Calculated properties

unimolecular decomposition NbO(NH2)⁻ → O + Nb(NH2)⁻ in vacuum; ωB97M-V//ωB97X-D3(BJ) (remark: not checked against measurements; a ground state's spin is unsure); ΔE_diss(0 K) 7.61 eV
gas-phase dissociative ionization e⁻ + MoCl5(OMe2) → MoCl5 + Me2O⁺ + 2 e⁻; ωB97M-V//ωB97X-D3(BJ) (remark: not checked against measurements); 0 K thermochemical limit for the reaction 10.40 eV
a-HfO2 slab with 6.7 surface OH per nm², reaction O-H* + HfCp2Me2 → O-Hf(C5H5)2Me* + CH4 (HfCp2Me2 = bis(cyclopentadienyl)dimethylhafnium) at a full inhibitor layer of aniline (bound by aniline + OH* → C6H6N* + H2O; 4.2 per nm²), less one molecule per cell,, 1.19 nm² surface unit cell, gas-phase pressure of 10 Pa; transition-state theory on rev-vdW-DF2//r2SCAN+rVV10 (remark: not checked against measurements; a surface atom is drawn up, over an unknown barrier; one patch of a glass that a learned potential made; with estimated vibrations); log10 of the net rate per site in s⁻¹ at 150 °C, ignoring competing reactions -19.6; log10 of the net rate per site in s⁻¹ at 250 °C, ignoring competing reactions -16.4; log10 of the net rate per site in s⁻¹ at 350 °C, ignoring competing reactions -14.2
a Si dangling bond (backed by two O and one Si) near the interface of SiO2 on Si0.75Ge0.25(110) strained to Si, 1.4 Å into the amorphous SiO2 from interface 1, total charge 0, reaction: Si• + H2O → Si-OH + H; HSE06 + transition-state theory with a kT/h prefactor (remark: one path at one site in one model; the released atom ends up bonded, not free; an end point may not be fully relaxed; more than one step, with one saddle converged; not checked against measurements); log10(k_reverse [s⁻¹]) at 125 °C, incl. ZPE 0.2; log10(k_reverse [s⁻¹]) at 400 °C, incl. ZPE 5.6
free-standing defect-free H-phase MoS2 monolayer with one Mo adatom, at 6% biaxial tensile strain; HSE06+rVV10 on r2SCAN+rVV10 geometries (remark: the same calculation in r2SCAN+rVV10 missed its lab check; may not be converged); saddle-point energy for permeation relative to the free atom -2.16 eV
the reaction CH2CHCHCH* + O* → CHCHCHCH* + OH* on Ru(0001); optB88-vdW//rev-vdW-DF2 (remark: the same calculation in rev-vdW-DF2 missed its lab check); barrier height from the separately adsorbed reactants 1.67 eV
silicon, Al–Au complex (Al_{Si}–Au_{Si}), charge -1, spin 1/2, about Cs symmetry, nucleus: Si with 4 Si at 2.32 to 2.36 Å, 4.7 Å from the atom with the most spin, mean of 2 alike; PBEsol on HSE06 geometries; net spin within the atom's Voronoi cell 0.016 electrons
the first transition state in the aqueous cleavage of the Ge-Ge bond of Ge(GeH3)(OH)2-GeH3 (a cluster model of germanium) by HF2⁻, 3 further explicit waters, etchant at 1 mol/L, associative path; at this point: Ge-F forms; B3LYP-D4/C-PCM; interatomic distance r(Ge-Ge) for the bond to the departing group 2.439 Å; magnitude of the imaginary frequency ν‡ 64 cm-1; length of the forming Ge–F bond 2.651 Å; ∠(incoming group···central atom–leaving group) 82 deg